Calculated properties

Compound, Symmetry, Functional, Result, lab value
rhombohedral TlSbO₃, "R-3, #148", r²SCAN, density 6.79 g/cm³; energy above competing phases -101 meV/atom; cohesive energy 4.03 eV/atom, -
rhombohedral Ge₃As₂Se₆, "R-3m, #166", optB86b-vdW, density 5.62 g/cm³; energy above competing phases 9 meV/atom, -
stannite-type Cu₂CdSiTe₄, -, r2SCAN+rVV10, density 5.86 g/cm³; energy above competing phases 8 meV/atom; cohesive energy 3.26 eV/atom, "density = 5.8811 g/cm³ (tetragonal, calculated from X-ray cell)"
orthorhombic HfTi₂C, "Cmmm, #65", r²SCAN, density 7.61 g/cm³; energy above competing phases 77 meV/atom; cohesive energy 6.34 eV/atom; states at Fermi level 0.72 per eV per atom, -
HfZr3N2, P-3m1, GGA-PBEsol, density 8.43 g/cm³; energy above competing phases 46 meV/atom; states at Fermi level 1.02 per eV per atom, -
trigonal Y₃PtAg₂, "P-3m1, #164", r²SCAN, density 8.25 g/cm³; energy above competing phases 14 meV/atom; cohesive energy 4.62 eV/atom; states at Fermi level 0.49 per eV per atom, -
orthorhombic CuCd₂InS₄, "Pmn2₁, #31", r²SCAN, density 4.75 g/cm³; energy above competing phases 9 meV/atom; cohesive energy 3.24 eV/atom, -
KB6, Pm-3m, r²SCAN, density 2.31 g/cm³; energy above competing phases -8 meV/atom; cohesive energy 5.51 eV/atom; states at Fermi level 0.17 per eV per atom, "density = 2.28 g/cm³ (cubic, theoretical density)"